Calculated properties

monoclinic C4H9PO4Se in Pc, 2 GPa / rVV10 / V/N 10 Å³ per atom
monoclinic MgSnP2O8 in C2/m, (010) plane strained biaxially by +1% / MACE-MPA-0 (machine-learned potential) / V/N 12 Å³ per atom
orthorhombic Ti-V-W compound TiV2W in Immm / DFT-PBEsol / V/N 14 Å³ per atom
rhombohedral In6AlP3As4 in R3m, 2 GPa / DFT-r2SCAN / V/N 21 Å³ per atom
monoclinic ZrTeSe4 in C2/m / r²SCAN+rVV10 / V/N 27 Å³ per atom
orthorhombic Sr2La2CuAgO8 in Amm2 / MACE-MPA-0 (machine-learned potential) / V/N 14 Å³ per atom
tetragonal Sc4AsTe4 in I4/m / PET-OMat-S (machine-learned potential) / V/N 27 Å³ per atom
Ga3PAs2 in I-4m2 / DFT (LDA) / V/N 21 Å³ per atom
orthorhombic Ta2W3C2N3 in Amm2, (010) plane strained biaxially by -1.5% / DFT-r2SCAN / V/N 10 Å³ per atom
trigonal HfCo2NiSi5 (hafnium cobalt nickel silicide) in P3m1, +1.6% strain applied along the [0001] axis / GFN1-xTB (tight binding) / V/N 15 Å³ per atom
CrP2 in P63/mmc / DFT-PBEsol / V/N 14 Å³ per atom
rhombohedral Ti2HfVN4 (titanium hafnium vanadium nitride) in R3m, (0001) plane strained biaxially by -1.5% / mBEEF / V/N 10 Å³ per atom
cubic Mg2SnSe4 (magnesium tin selenide) in Fd-3m / LAK / V/N 25 Å³ per atom
rhombohedral Zr2V2C3N in R-3m / DFT-HSE06 / V/N 11 Å³ per atom
CBrN in I4mm / optB88-vdW / V/N 25 Å³ per atom
tetragonal Ti-Al compound Ti5Al11 in P4mm, +2.4% strain applied along the [110] axis / DFT-PBEsol / V/N 16 Å³ per atom